DFT results

rev-vdW-DF2//r2SCAN+rVV10 run on amorphous SiO2 with 4.1 OH per nm², etch step (*O)2Si(OH)2 + HF(g) + H2O(g) → (*O)SiF(OH)2 + *OH + H2O(g) (HF breaking the Si-O back bond, with H2O as the proton's relay), at a site where one Si atom starts bonded to O at 1.60, O at 1.63, O at 1.64, O at 1.64 Å, 1.45 nm² cell (remark: not checked against measurements; a better way to the gas may need less; one patch of a glass that a learned potential made; one site of one small amorphous model; the surface is metastable, as it has a lower form) finished: desorption energy of the gaseous product = 0.61 eV
HSE06-D3(BJ)//r2SCAN+rVV10 run on amorphous Si3N4 with 4.3 NH2 and 4.3 NH per nm², reaction NH2* + H2S → SH* + NH3 (surface group's replacement), simulation box cross-sectional area: 1.16 nm2 (remark: not checked against measurements; includes a rearrangement after desorption; its edge-sharing tetrahedra may be unusually reactive; one patch of a glass that a learned potential made; the by-product is still bonded) finished: desorption energy of the gaseous product = -0.31 eV